## orthorhombic AgCs2F4Rb (space group #71)
HSE results
remark: doubtful: it includes the strain energy of another functional's geometry
energy of mixing from Cs3AgF4 and Rb3AgF4 in the Immm structure: 18.61 meV/atom

## orthorhombic CGeSi6 (space group #38)
GGA-PBEsol results
density of states within about 0.2 eV of the Fermi level: 0.125 states/eV per atom